{"formula": "amorphous oxide with a metal composition of In:Ga:Zn = 1:4:1", "case": "Ga atom (bonded to 4 O; to 5 O without the defect; 3.21 Å from the defect) at an O vacancy (charge 0; the missing O was bonded to 1 In, 1 Ga and 1 Zn; nearest metals In at 2.3 Å, Zn at 2.3 Å, Ga at 2.6 Å, Ga at 2.6 Å and Zn at 3.2 Å)", "xc": "LAK on r2SCAN geometries", "remark": "such values missed their lab check; a learned potential made the glass; it may ionize in a larger cell; includes a lasting rearrangement of the glass", "C_Q(⁷¹Ga) [MHz]": -18.9}
{"formula": "a-Ga-Zn-O (cation ratio Ga:Zn = 5:1)", "case": "Ga atom (bonded to 4 O at 1.81 to 1.93 Å), defect-free quenched configuration #4", "xc": "r2SCAN with semicore states", "remark": "such values missed their lab check; a learned potential made the glass", "C_Q(⁷¹Ga) [MHz]": 21.6}
{"formula": "amorphous oxide with a metal composition of In:Ga:Zn = 1:1:2", "case": "Ga atom (bonded to 4 O; 3.29 Å from the defect) at interstitial H (charge -1; as H on metal; nearest metals Ga at 1.7 Å, In at 1.9 Å, Zn at 2.8 Å, Zn at 2.9 Å and Zn at 3.2 Å)", "xc": "HSE06 on r2SCAN geometries", "remark": "such values missed their lab check; a learned potential made the glass; usually not the lowest form at this charge; the sign means little, as η is near 1", "C_Q(⁷¹Ga) [MHz]": 15.9}
{"formula": "amorphous oxide with a metal composition of In:Ga:Zn = 2:3:1", "case": "Ga atom (with a share of the trapped electrons; neighbours O at 1.87, 1.89 and 1.91 Å; nearest metal In at 2.62 Å; 1.72 Å from the defect) at an O vacancy holding one H (charge -1; as H on metal; the missing O was bonded to 1 In and 2 Ga; nearest metals Ga at 1.7 Å, In at 1.8 Å, Ga at 2.1 Å, Ga at 3.0 Å and Ga at 3.5 Å)", "xc": "LAK on r2SCAN geometries", "remark": "such values missed their lab check; a learned potential made the glass; the structure isn't a minimum in HSE06; metals trap two of the electrons, and in HSE06 such forms are almost never as stable as charge +1; includes a lasting rearrangement of the glass", "C_Q(⁷¹Ga) [MHz]": -15.5, "asymmetry parameter of the nuclear quadrupole interaction": 0.13}
{"formula": "a-Ga-Zn-O (cation ratio Ga:Zn = 2:1)", "case": "Ga atom (bonded to 6 O; to 5 O without the defect; 3.68 Å from the defect) at an O vacancy (charge +2; the missing O was bonded to 2 Ga and 1 Zn; nearest metals Zn at 1.7 Å, Ga at 2.2 Å, Ga at 2.6 Å, Ga at 3.1 Å and Zn at 3.1 Å)", "xc": "HSE06 on r2SCAN geometries", "remark": "such values missed their lab check; a learned potential made the glass; includes a lasting rearrangement of the glass", "C_Q(⁷¹Ga) [MHz]": 26.7}
{"formula": "a-In-Ga-O (cation ratio In:Ga = 2:1)", "case": "Ga atom (bonded to 5 O; 3.11 Å from the defect) at interstitial H (charge -1; as H on metal; nearest metals In at 1.8 Å, In at 1.8 Å, Ga at 3.0 Å, Ga at 3.1 Å and In at 3.3 Å)", "xc": "HSE06 on r2SCAN geometries", "remark": "such values missed their lab check; a learned potential made the glass; usually not the lowest form at this charge", "C_Q(⁷¹Ga) [MHz]": 25.6}
{"formula": "amorphous-phase Ga₂O₃", "case": "Ga atom (bonded to 5 O; to 4 O without the defect; 3.76 Å from the defect) at an O vacancy (charge 0; the missing O was bonded to 3 Ga; nearest metals Ga at 1.4 Å, Ga at 1.7 Å, Ga at 2.3 Å, Ga at 3.0 Å and Ga at 3.6 Å)", "xc": "HSE06 on r2SCAN geometries", "remark": "such values missed their lab check; a learned potential made the glass", "C_Q(⁷¹Ga) [MHz]": -18.3}
{"formula": "a-In-Ga-O (cation ratio In:Ga = 1:2)", "case": "Ga atom (bonded to 4 O at 1.79 to 1.90 Å), defect-free quenched configuration #6", "xc": "LAK on r2SCAN geometries", "remark": "such values missed their lab check; a learned potential made the glass; the sign means little, as η is near 1", "C_Q(⁷¹Ga) [MHz]": -28.0}
{"formula": "amorphous InGaZnO4 of low density (5.24 g/cm³)", "case": "Ga atom (with a share of the trapped electrons; neighbours O at 1.87, 1.89 and 1.92 Å; nearest metal Zn at 2.35 Å; 3.46 Å from the defect) at interstitial H (charge -1; as a hydroxyl; nearest metals Zn at 2.6 Å, In at 2.7 Å, Ga at 3.4 Å, Ga at 3.5 Å and Zn at 3.6 Å)", "xc": "HSE06 on r2SCAN geometries", "remark": "such values missed their lab check; a learned potential made the glass; metals trap two of the electrons, and in HSE06 such forms are almost never as stable as charge +1; includes a lasting rearrangement of the glass; the sign means little, as η is near 1", "C_Q(⁷¹Ga) [MHz]": -26.1, "asymmetry parameter of the nuclear quadrupole interaction": 0.96}
{"formula": "amorphous oxide with a metal composition of In:Ga:Zn = 1:3:6", "case": "Ga atom (bonded to 4 O; 2.92 Å from the defect) at an O vacancy holding one H (charge -1; as H on metal; the missing O was bonded to 1 In, 1 Ga and 2 Zn; nearest metals Zn at 1.6 Å, Zn at 1.8 Å, Ga at 2.2 Å, In at 2.3 Å and Zn at 2.6 Å)", "xc": "DFT-r2SCAN", "remark": "such values missed their lab check; a learned potential made the glass; it may ionize in a larger cell; metals trap two of the electrons, and in HSE06 such forms are almost never as stable as charge +1; the sign means little, as η is near 1", "C_Q(⁷¹Ga) [MHz]": -13.7, "asymmetry parameter of the nuclear quadrupole interaction": 0.95}
{"formula": "a-Ga-Zn-O (cation ratio Ga:Zn = 1:2)", "case": "Ga atom (bonded to 5 O at 1.87 to 2.04 Å), defect-free quenched configuration #4", "xc": "r2SCAN with semicore states", "remark": "such values missed their lab check; a learned potential made the glass", "C_Q(⁷¹Ga) [MHz]": -7.9}
{"formula": "a-In-Ga-O (cation ratio In:Ga = 1:5)", "case": "Ga atom (bonded to 6 O at 1.86 to 2.15 Å), defect-free quenched configuration #7", "xc": "r2SCAN with semicore states", "remark": "such values missed their lab check; a learned potential made the glass", "C_Q(⁷¹Ga) [MHz]": -27.4}
{"formula": "amorphous oxide with a metal composition of In:Ga:Zn = 3:2:1", "case": "Ga atom (bonded to 6 O; 3.90 Å from the defect) at an O vacancy holding one H (charge -1; as H on metal; the missing O was bonded to 1 In, 2 Ga and 1 Zn; nearest metals Ga at 1.8 Å, In at 1.9 Å, Ga at 2.3 Å, Zn at 2.3 Å and Ga at 3.5 Å)", "xc": "LAK on r2SCAN geometries", "remark": "such values missed their lab check; a learned potential made the glass; metals trap two of the electrons, and in HSE06 such forms are almost never as stable as charge +1", "C_Q(⁷¹Ga) [MHz]": 16.5}
{"formula": "amorphous oxide with a metal composition of In:Ga:Zn = 4:1:1", "case": "Ga atom (neighbours O at 1.86, 1.88 and 1.94 Å; H at 1.55 Å; nearest metal In at 3.01 Å; 1.55 Å from the defect) at an O vacancy holding one H (charge -1; as H on metal; the missing O was bonded to 1 In and 2 Ga; nearest metals Ga at 1.6 Å, In at 1.7 Å, Ga at 2.1 Å, In at 3.5 Å and In at 3.6 Å)", "xc": "LAK on r2SCAN geometries", "remark": "such values missed their lab check; a learned potential made the glass; it may ionize in a larger cell; metals trap two of the electrons, and in HSE06 such forms are almost never as stable as charge +1", "C_Q(⁷¹Ga) [MHz]": -29.9, "asymmetry parameter of the nuclear quadrupole interaction": 0.83}
{"formula": "amorphous In-Ga-Zn oxide (In:Ga:Zn = 1:2:1)", "case": "Ga atom (bonded to 4 O; 3.68 Å from the defect) at an O vacancy holding one H (charge -1; as H on metal; the missing O was bonded to 1 In, 1 Ga and 1 Zn; nearest metals Zn at 1.7 Å, Ga at 1.9 Å, In at 2.6 Å, Ga at 3.0 Å and Ga at 3.4 Å)", "xc": "HSE06 on r2SCAN geometries", "remark": "such values missed their lab check; a learned potential made the glass; it may ionize in a larger cell; metals trap two of the electrons, and in HSE06 such forms are almost never as stable as charge +1", "C_Q(⁷¹Ga) [MHz]": 16.5}